BiSrNaF6 (space group P3) by HSE06 => calculated electronic band gap 6.59 eV
Ru3ErC (space group Pm-3m) by r2SCAN => B0 239 GPa
Al2SrAs2 (space group P63/mmc) by r2SCAN+rVV10 => E_f -0.82 eV per atom
Nb5B8Cl2 (space group R-3m) by r2SCAN => E_f -0.87 eV per atom